DFT results

diffusion Monte Carlo on cohesion (with LDA's fixed nodes) predicts that Mg2 N8 Si5 (space group Cc) has a cohesive energy by diffusion Monte Carlo of 5.62 eV per atom.

diffusion Monte Carlo on cohesion (with LDA's fixed nodes) gives B1 P2 Rb3 (space group C2/c) a cohesive energy by diffusion Monte Carlo of 3.08 eV per atom.

diffusion Monte Carlo on cohesion (with LDA's fixed nodes) gives Ba5Sb4 (space group Cmce) a cohesive energy by diffusion Monte Carlo of 3.45 eV per atom.

diffusion Monte Carlo on cohesion (with LDA's fixed nodes) predicts that Al4 P6 S18 (space group C2) has a cohesive energy by diffusion Monte Carlo of 3.72 eV per atom.

diffusion Monte Carlo on cohesion (with LDA's fixed nodes) gives B1 N2 Na3 (space group P2_1/c) a cohesive energy by diffusion Monte Carlo of 3.80 eV per atom.

diffusion Monte Carlo on cohesion (with LDA's fixed nodes) gives Ba1 I3 Na1 (space group P2_1/c) a cohesive energy by diffusion Monte Carlo of 3.20 eV per atom.

diffusion Monte Carlo on cohesion (with LDA's fixed nodes) gives Sr2MgTeO6 (space group C2/m) a cohesive energy by diffusion Monte Carlo of 4.80 eV per atom.

diffusion Monte Carlo on cohesion (with LDA's fixed nodes) predicts that layered perovskite K2MgF4 has a cohesive energy by diffusion Monte Carlo of 4.35 eV per atom.

diffusion Monte Carlo on cohesion (with LDA's fixed nodes) predicts that Ba2 Mg1 O3 (space group Fddd) has a cohesive energy by diffusion Monte Carlo of 4.80 eV per atom.

diffusion Monte Carlo on cohesion (with LDA's fixed nodes) predicts that Al2SiTe (space group Pna21) has a cohesive energy by diffusion Monte Carlo of 3.72 eV per atom.

diffusion Monte Carlo on cohesion (with LDA's fixed nodes) gives forsterite (Mg2SiO4) (space group Pnma) a cohesive energy by diffusion Monte Carlo of 5.852 eV per atom.

diffusion Monte Carlo on cohesion (with LDA's fixed nodes) gives Al1 O3 Sb1 (space group R-3) a cohesive energy by diffusion Monte Carlo of 5.31 eV per atom.